Calculated properties

r2SCAN predicts that BaTiHO2 [#194] has a shear modulus G of 65 GPa and an elastic modulus (E) of 164 GPa.